Computed values

| crystal | symmetry | system | theory | remark | energy of the lowest plasmon for the best-conducting or the mean polarisation [eV] |
|---|---|---|---|---|---|
| Ga6CaBa2 | P6/mmm, No. 191 | - | r²SCAN, for the best-conducting or the mean polarisation | above a zero of ε1 at 0.55 eV that is too damped to count | 10.97 |
| Pt4Mg3Sb4 | P-43m, No. 215 | - | r²SCAN, for the best-conducting or the mean polarisation | - | 2.54 |
| PdLiSb | F-43m, No. 216 | - | r²SCAN, for the best-conducting or the mean polarisation | above a zero of ε1 at 3.33 eV that is too damped to count | 14.85 |
| PbCa | P4/mmm, No. 123 | - | r²SCAN, for the best-conducting or the mean polarisation | - | 11.39 |
| PtMg | Pm-3m, No. 221 | - | r²SCAN, for the best-conducting or the mean polarisation | - | 15.68 |
| TaBaO3 | Pm-3m, No. 221 | - | r²SCAN, for the best-conducting or the mean polarisation | - | 2.04 |
| MgHgIn | P4mm | wavelength: 300, thickness: 10 | PBEsol, for the best-conducting or the mean polarisation | - | 9.86 |
| GaCa | Pm-3m, No. 221 | - | r²SCAN, for the best-conducting or the mean polarisation | - | 11.36 |
| Ga3Ca4Si5 | Pmm2, No. 25 | - | r²SCAN, for the best-conducting or the mean polarisation | above a zero of ε1 at 1.80 eV that is too damped to count | 13.89 |
| PtCa3Sr | Amm2, No. 38 | - | r²SCAN, for the best-conducting or the mean polarisation | above a zero of ε1 at 3.45 eV that is too damped to count | 9.60 |
| Hf2TlN3 | R-3m, No. 166 | - | r²SCAN+rVV10, for the best-conducting or the mean polarisation | - | 14.90 |
| Sn5Sb4Te3 | P3m1, No. 156 | - | r²SCAN+rVV10, for the best-conducting or the mean polarisation | above a zero of ε1 at 0.74 eV that is too damped to count | 15.87 |
| CdCaSb2 | P4/nmm, No. 129 | wavelength: 633, thickness: 10 | r²SCAN+rVV10, for the best-conducting or the mean polarisation | - | 13.89 |
| Ba2MgAl3 | R-3m | - | r²SCAN, for the best-conducting or the mean polarisation | - | 10.54 |
| Li2MgGa | F-43m | - | r²SCAN, for the best-conducting or the mean polarisation | - | 1.82 |
| Bi2BaLi2 | I4/mmm, No. 139 | - | r²SCAN+rVV10, for the best-conducting or the mean polarisation | - | 2.02 |